Computed values

| Formula | Case | Theory | Remark | ΔE_diss(0 K) [eV] |
|---|---|---|---|---|
| dissociation of IrO2Cl2⁻ into IrOCl2 and O⁻ in the gas phase | - | ωB97M-V//ωB97X-D3(BJ) | not checked against measurements; unsure, as CCSD(T) disagrees | 5.71 |
| fragmentation of gaseous SeCl2⁺ to SeCl⁺ and a neutral Cl atom | - | ωB97M-V//ωB97X-D3(BJ) | not checked against measurements | 2.55 |
| gas-phase dissociation TaF5(NCMe)⁺ (rearranged) → TaF5 + MeCN⁺ | NCMe: acetonitrile | ωB97M-V//ωB97X-D3(BJ) | not checked against measurements | 0.99 |
| the gas-phase dissociation ZrOBr2⁺ → ZrOBr + Br⁺ | - | ωB97M-V//ωB97X-D3(BJ) | not checked against measurements | 6.01 |
| gas-phase fragmentation of the TiCl(NH2)3⁻ anion to Ti(NH2)3⁻ and atomic chlorine | - | ωB97M-V//ωB97X-D3(BJ) | not checked against measurements; a ground state's spin is unsure; spin-contaminated | 5.49 |
| reaction Be(OH)⁺(g) → Be⁺(g) + OH(g) | - | ωB97M-V//ωB97X-D3(BJ) | not checked against measurements | 5.42 |
| gas-phase dissociation SnMe3(OSiH3)⁺ → SnMe3 + SiH3O⁺ (rearranged) | - | ωB97M-V//ωB97X-D3(BJ) | not checked against measurements | 1.54 |
| gas-phase dissociation SnF(dmamp)⁻ (rearranged) → Sn(dmamp) + F⁻ | dmamp: 1-dimethylamino-2-methyl-2-propoxo | ωB97M-V//ωB97X-D3(BJ) | not checked against measurements | 2.36 |
| gas-phase dissociation tBuBr⁺ (in loosely held pieces) → tBu + Br⁺ | parent molecule: tert-butyl bromide | ωB97M-V//ωB97X-D3(BJ) | not checked against measurements | 5.24 |
| the gas-phase dissociation AlCl3(CO)⁻ → AlCl2(CO) + Cl⁻ | - | ωB97M-V//ωB97X-D3(BJ) | not checked against measurements | 3.09 |
| gas-phase dissociation RuCpMe⁺ → RuMe + Cp⁺ | - | ωB97M-V//ωB97X-D3(BJ) | not checked against measurements; unsure, as CCSD(T) disagrees | 5.27 |
| dissociation of SbClBr⁻ into SbCl and Br⁻ in the gas phase | - | ωB97M-V//ωB97X-D3(BJ) | not checked against measurements; a ground state's spin is unsure | 1.27 |
| cleavage of free C5F12⁺ into CF3CFCF2CF2CF3 and F with the charge retained on the F fragment | parent molecule: perfluoropentane | ωB97M-V//ωB97X-D3(BJ) | not checked against measurements | 10.52 |
| reaction ReI⁺(g) → Re(g) + I⁺(g) | - | ωB97M-V//ωB97X-D3(BJ) | not checked against measurements; includes a large, rough spin-orbit shift | 4.53 |
| cleavage of free AsH2Cl⁺ into AsH2 and Cl with the charge retained on the Cl fragment | - | ωB97M-V//ωB97X-D3(BJ) | not checked against measurements | 6.30 |
| gas-phase dissociation Mo(NtBu)2Cl2⁺ → Mo(NtBu)Cl2 + NtBu⁺ (rearranged) | - | ωB97M-V//ωB97X-D3(BJ) | not checked against measurements; the double hybrid and the other functionals disagree | 1.96 |
| cleavage of free NbF4⁺ into NbF3 and F with the charge retained on the F fragment | - | ωB97M-V//ωB97X-D3(BJ) | not checked against measurements; a ground state's spin is unsure | 14.87 |
| gas-phase dissociation InMe2(NEt2)⁺ → InMe(NEt2)⁺ + CH3 | - | ωB97M-V//ωB97X-D3(BJ) | not checked against measurements | 1.68 |
| gas-phase fragmentation of the GaBrI⁻ anion to GaBr⁻ and atomic iodine | - | ωB97M-V//ωB97X-D3(BJ) | not checked against measurements | 3.72 |
| gas-phase dissociation BCpCl2⁺ → BCpCl + Cl⁺ | - | ωB97M-V//ωB97X-D3(BJ) | not checked against measurements | 9.64 |
| gas-phase dissociation AlMe(nPr)⁺ → AlMe⁺ + nPr | - | ωB97M-V//ωB97X-D3(BJ) | not checked against measurements | 3.55 |
| cleavage of free RuO2Br⁺ into RuO2 and Br with the charge retained on the Br fragment | - | ωB97M-V//ωB97X-D3(BJ) | not checked against measurements; a ground state's spin is unsure | 3.76 |
| the gas-phase dissociation RuCl(OH)⁻ → Ru(OH)⁻ + Cl | - | ωB97M-V//ωB97X-D3(BJ) | not checked against measurements; a ground state's spin is unsure | 5.40 |
| cleavage of free TaO2(OH)⁺ into TaO(OH) and O with the charge retained on the O fragment | - | ωB97M-V//ωB97X-D3(BJ) | not checked against measurements; spin-contaminated | 10.39 |